Computed values

Calculations on a neutral Cu_Zn center in tetragonal NiCuZnAl in P4mm, No. 99 (32-atom host supercell) with r2SCAN yield a mean outward NN displacement Δr around the defect of -0.012 Å and a maximum host-atom displacement of 0.053 Å.
Calculations on a neutral In_Sn center in orthorhombic SnIn2GeP4 in Fmm2, No. 42 (32-atom host supercell) with r2SCAN yield a mean outward NN displacement Δr around the defect of -0.034 Å and a maximum host-atom displacement of 0.196 Å.
Calculations on a neutral Pd vacancy in CaLaPd2As2 in P-3m1 (24-atom cell) with r2SCAN yield a mean outward NN displacement Δr around the defect of -0.016 Å and a maximum host-atom displacement of 0.043 Å.
Calculations on a neutral V_Sr center in monoclinic Sr2UCu2S5 in C2/m, No. 12 (30-atom host supercell) with PBEsol yield a mean outward NN displacement Δr around the defect of 0.042 Å and a maximum host-atom displacement of 0.151 Å.
With PBEsol, we obtain for a neutral V_Hf center in tetragonal Hf2CrSi2 in P4/mbm, No. 127 (30-atom host supercell) a mean outward NN displacement Δr around the defect of -0.045 Å and a maximum host-atom displacement of 0.238 Å.
With r²SCAN+rVV10, we obtain for a neutral S_Se center in orthorhombic WMo3S6Se2 in Imm2, No. 44 (24-atom host supercell) a mean outward NN displacement Δr around the defect of -0.023 Å and a maximum host-atom displacement of 0.024 Å.
With r2SCAN, we obtain for a neutral V_P center (4-fold site) in tetragonal Y2Ni4CuP3 in P-4m2, No. 115 (40-atom host supercell) a mean outward NN displacement Δr around the defect of 0.160 Å and a maximum host-atom displacement of 0.160 Å.
With r2SCAN, we obtain for a neutral V_La center in orthorhombic La2Ir3ZnGe4 in C222, No. 21 (30-atom host supercell) a mean outward NN displacement Δr around the defect of -0.184 Å and a maximum host-atom displacement of 2.132 Å.